Within RPBE//r2SCAN+rVV10, the reaction Mn(EtCp)2 → Mn(EtCp)* + EtCp* (Mn(EtCp)2 = bis(ethylcyclopentadienyl)manganese) on TiN(100) (clean surface) (1.16 nm² supercell) (remark: r2SCAN+rVV10 missed its lab check on barriers; a higher saddle may lie on the way; a lower path may exist; a structure isn't fully relaxed; crowded by its periodic images; the gas's spin state is unsure) is found to have a transition-state energy (relative to the separated reactants) of 0.60 eV. The reaction Ir(acac)3 → C15H20IrO6* + H* (by C-H scission; Ir(acac)3 = tris(acetylacetonato)iridium) at a full inhibitor layer of (dimethylamino)trimethylsilane (bound by SiMe3(NMe2) → SiC5H14N* + ½ H2; 1.9 per nm²), less one molecule per cell, on pristine Ru(0001) (1.57 nm² supercell) was studied in r2SCAN+rVV10 (remark: not checked against measurements), where its transition-state energy (relative to the separated reactants) equals -1.40 eV, its activation barrier (from the adsorbed state) equals 0.05 eV, its shift of the transition-state energy by the inhibitor (inhibited less uninhibited surface, each at its best site) equals 1.86 eV and its reaction energy (from the separated reactants to the adsorbed products) equals -1.78 eV. The reaction Zr(NMe2)4 → C8H23N4Zr* + H* (by C-H scission; Zr(NMe2)4 = tetrakis(dimethylamido)zirconium) on amorphous-like RuO2 layer on Ru(0001) with 3.8 surface OH per nm² (modelling Ru's native oxide) (1.57 nm² supercell) was studied in r2SCAN+rVV10 (remark: not checked against measurements; one patch of a glass that a learned potential made), where its reaction energy (from the separated reactants to the adsorbed products) equals -4.05 eV. Within rev-vdW-DF2//r2SCAN+rVV10, the reaction [C2H3O2]* + WF6 → F* + [C2H3O2]WF5* at a full inhibitor layer of acetic acid (bound by AcOH → C2H3O2* + ½ H2; 7.4 per nm²) on pristine W(110) (1.48 nm² supercell) (remark: not checked against measurements) is found to have a reaction energy (from the separated reactants to the adsorbed products) of 0.50 eV. Bis(hexafluoroacetylacetonato)copper adsorbed on amorphous SiO2 with 4.1×10¹⁴ OH/cm² (2.90 nm² supercell) was studied in transition-state theory on optB88-vdW//r2SCAN+rVV10 (remark: not checked against measurements; one patch of a glass that a learned potential made; the slab has a lower form), where its Arrhenius activation energy of molecular desorption (250 °C) equals 1.49 eV, its log10 of the rate constant of molecular desorption in s⁻¹ (150 °C) equals 0.9, its log10 of the rate constant of molecular desorption in s⁻¹ (250 °C) equals 4.3, its log10 of the rate constant of molecular desorption in s⁻¹ (350 °C) equals 6.6 and its log10 of the rate constant of molecular desorption in s⁻¹ (450 °C) equals 8.2. The reaction Mo(cht)(CO)2* + H2 → Mo(cht)(CO)(H2)* + CO on Si(100)-(2×1), with one H on each dimer atom, carrying the product of Mo(cht)(CO)3 → Mo(cht)(CO)2* + CO (1.18 nm² supercell) was studied in optB88-vdW//r2SCAN+rVV10 (remark: not checked against measurements; the saddle may be that of another motion), where its activation barrier (from the adsorbed state) equals 1.87 eV and its transition-state energy (relative to the separated reactants) equals 1.79 eV. Within transition-state theory on HSE06-D3(BJ)//r2SCAN+rVV10, the reaction [C4H9S]* + MoCl5 → Cl* + [C4H9S]MoCl4 at a full inhibitor layer of butanethiol (bound by BuSH + OH* → C4H9S* + H2O; 5.6 per nm²) on Cu2O(100) with 5.6 bridging OH per 100 Å² (model for the native oxide on copper) (at a gas pressure of 10 Pa, in a 1.43 nm² simulation cell) (remark: not checked against measurements; a higher saddle may lie on the way; a surface atom is drawn up, over an unknown barrier; from a constrained structure, not a true saddle; includes a rearrangement of the surface; its electronic state is in doubt; the adsorbed precursor is ionized, so this holds only at about one per cell; the top may be a constrained point on the way into the layer; with estimated vibrations) is found to have a log10 of the rate constant of the reaction from the adsorbed state in s⁻¹ (400 °C) of -5.5. The reaction ZnEt2 → ZnEt* + Et* (ZnEt2 = diethylzinc) on amorphous Al2O3 with 7.2×10¹⁴ OH/cm² (1.11 nm² supercell) was studied in r2SCAN+rVV10 (remark: this method missed its lab check on barriers; an approximate top, which may be no true saddle; one patch of a glass that a learned potential made; other bonds change too; the slab has a lower form), where its activation barrier (from the adsorbed state) equals 1.02 eV and its transition-state energy (relative to the separated reactants) equals -0.09 eV. Within optB88-vdW//r2SCAN+rVV10, the reaction MoO2Cl2 → MoO2Cl2* (between the inhibitors) at a full inhibitor layer of pyridine (bound by pyridine → C5H4N* + ½ H2; 4.6 per nm²) on bare Mo(110) (1.54 nm² cell) (remark: not checked against measurements; the inhibitors move aside, over an unknown barrier; the top may be a constrained point on the way into the layer; the top may be too high) is found to have a transition-state energy (relative to the separated reactants) of -0.32 eV. The reaction Si-H* + Hf(NMe2)4 → Si-NMe2* + HfH(NMe2)3 (Hf(NMe2)4 = tetrakis(dimethylamido)hafnium) on (2×1)-reconstructed Si0.5Ge0.5(100) with each dimer atom capped by one H (at a gas pressure of 10 Pa, in a 1.22 nm² simulation cell) was studied in transition-state theory on ωB97M-V//r2SCAN+rVV10 (remark: r2SCAN+rVV10 missed its lab check on sticking probabilities; an approximate top, which may be no true saddle; one random arrangement of the alloy; with estimated vibrations), where its log10 of the net rate per site in s⁻¹, ignoring competing reactions (150 °C) equals -4.6, its log10 of the net rate per site in s⁻¹, ignoring competing reactions (250 °C) equals -4.5, its log10 of the net rate per site in s⁻¹, ignoring competing reactions (350 °C) equals -4.4 and its log10 of the net rate per site in s⁻¹, ignoring competing reactions (450 °C) equals -4.3. The reaction Si2H6 → SiH2(SiH3)* + H* on bare Ge(100), with buckled dimers (p(2×2)) (1.28 nm² cell, gas at 10 Pa) was studied in transition-state theory on r2SCAN+rVV10 (remark: this method missed its lab check on sticking probabilities; a lower path may exist), where its Arrhenius activation energy of the reaction from the adsorbed state (250 °C) equals 0.36 eV, its log10 of the prefactor of the reaction from the adsorbed state in s⁻¹ (250 °C) equals 11.4, its log10 of the rate constant of the reaction from the adsorbed state in s⁻¹ (250 °C) equals 7.9, its log10 of the reverse rate constant in s⁻¹ (250 °C) equals -1.1 and its log10 of the forward rate per site in s⁻¹, ignoring the reverse reaction (250 °C) equals 1.3. The reaction [C5H7O2]* + HfCpCl3 → Cl* + [C5H7O2]Hf(C5H5)Cl2* (HfCpCl3 = trichloro(cyclopentadienyl)hafnium) at a full inhibitor layer of acetylacetone (enol) (bound by Hacac + OH* → C5H7O2* + H2O; 3.3 per nm²) on amorphous HfO2 with 6.7×10¹⁴ OH/cm² (at a gas pressure of 10 Pa, in a 1.19 nm² simulation cell) was studied in transition-state theory on rev-vdW-DF2//r2SCAN+rVV10 (remark: not checked against measurements; from a constrained structure, not a true saddle; in the adsorbed product the ligand only bridges to the surface; one patch of a glass that a learned potential made; the product can fall back, so it assumes a further step that takes 1 s; the true top may be higher; with estimated vibrations), where its log10 of the net rate per site in s⁻¹, ignoring competing reactions (150 °C) equals -14.3, its log10 of the net rate per site in s⁻¹, ignoring competing reactions (250 °C) equals -14.2 and its log10 of the net rate per site in s⁻¹, ignoring competing reactions (350 °C) equals -14.3.